Simulation summary

| Formula | Symmetry | Case | Functional | Remark | Result |
|---|---|---|---|---|---|
| CdZn7S7Se | P3m1 | P substituting for Se, 1 in 4 | r²SCAN | - | lattice constant a 3.848 Å; lattice constant c 25.55 Å; mean distance from the doped site to its 4 nearest neighbours 2.433 Å; change in volume per atom -0.485 % |
| Pt-Ag compound PtAg5 | P-6m2, hexagonal | copper on the silver site (site 2 of 3), 1/20 substitution | HSE12s | doubtful | density of states within about 0.4 eV of the Fermi level 0.285 states/eV per atom |
| Mg-Y-Ir compound Mg3Y4Ir | P4/mmm, tetragonal | calcium on the yttrium site (14-fold site), 1/16 substitution | HSE06 | - | substitution energy 0.26 eV |
| BaLaFeO4 | I4mm | (100) surface, 5.6 Å film | PBEsol | - | density of states within about 0.2 eV of the Fermi level 0.398 states/eV per atom; spin polarisation near the Fermi level -66.33 %; largest spin moment on one atom 3.299 μB |
| Al5P4As | Cm, monoclinic | - | HSE06 | - | shortest distance between two atoms 2.368 Å |
| Ba2BiNbO6 (barium bismuth niobium oxide) | C2/m, monoclinic | (010) surface plane, slab thickness = 12.0 Å | r2SCAN+rVV10 | - | electron affinity 2.44 eV |
| V4C3 (vanadium carbide) | Cmmm, orthorhombic | neutral vacant vanadium site (4-fold site), carbon-rich, 28 atoms/cell | LDA | doubtful: it includes the strain energy of another functional's geometry | defect formation energy 3.34 eV |
| Ti6NO | R-3, rhombohedral | carbon on the oxygen site, 1/4 substitution | HSE06 | - | density of states within about 0.4 eV of the Fermi level 0.416 states/eV per atom |
| YRh3P (yttrium rhodium phosphide) | I4mm, tetragonal | (100) surface plane, slab thickness = 7.9 Å | r²SCAN | - | mean distance to the nearest neighbour 2.356 Å; distance between the film's outermost nuclei 6.006 Å; shortest distance between two atoms 2.189 Å |
| Mg2ZnHg7S6Se4 | C2 | - | HSE06 | - | energy of mixing from MgZn4S3Se2 and MgHg4S3Se2 in the I-4m2 structure 0.465 meV/atom |
| Y2SnTe4 (yttrium tin telluride) | C2/m, monoclinic | (001) surface plane, slab thickness = 13.5 Å | r²SCAN | - | electron affinity 4.41 eV |
| Sc-Zr-Zn compound ScZr2Zn3 | P4/mmm, tetragonal | neutral vacant zinc site (next to 4 Sc and 4 Zr), supercell size: 24 atoms | HSE06 | - | density of states within about 0.4 eV of the Fermi level 0.591 states/eV per atom |
| SrSnO3 | C2221 | neutral Sr vacancy (5-fold site), 40-atom cell | LDA | - | net spin moment of the cell 1.999 μB; largest spin moment on one atom 0.423 μB |
| Ta4GaGeC2 (11-20) | P-6m2, hexagonal | slab thickness = 4.7 Å | SevenNet-l3i5 (machine-learned potential) | - | surface energy 2.19 J/m² |
| AlB2-type niobium diboride | P6/mmm, hexagonal | tellurium on the boron site, 1/16 substitution | LAK | - | density of states within about 0.4 eV of the Fermi level 0.379 states/eV per atom |
| HfVTa2Ge2 | I4mm | - | PET-MAD-S 1.6 (machine-learned potential) | - | volume 17.1 Å³ per atom |
| Ti-V-Mo compound TiV6Mo5 | Cmmm, orthorhombic | (010) surface plane, slab thickness = 6.5 Å | r²SCAN | - | work function 4.80 eV |
| Sc2S3 | Fddd | Au substituting for Sc (site 1 of 2), 1 in 16 | r²SCAN | - | substitution energy 6.66 eV |
| elpasolite-type K2LiFeF6 | Fm-3m, cubic | bromine on the fluorine site, 1/24 substitution | r²SCAN | - | net spin moment of the cell 20 μB; largest spin moment on one atom 4.162 μB |
| Na2CaZn2O4 | C2/m | neutral Li interstitial, 27-atom cell, from the pure elements | r²SCAN | - | defect formation energy 0.41 eV |
| Ca-Ir-Ga compound Ca3Ir2Ga | R-3c, rhombohedral | neutral vacant iridium site, supercell size: 24 atoms | LDA | - | density of states within about 0.4 eV of the Fermi level 0.543 states/eV per atom |
| YIrAsO | P4/nmm, tetragonal | - | r²SCAN | - | lattice constant a 4.007 Å; lattice constant c 8.144 Å |
| V4AuAlC2 | P-6m2 | neutral C vacancy, 32-atom cell, from the pure elements | r²SCAN | - | defect formation energy 2.93 eV |
| chalcopyrite ZnGeP2 | I-42d | Se substituting for Zn, 1 in 8 | HSE06 | doubtful: it includes the strain energy of another functional's geometry | substitution energy 3.13 eV |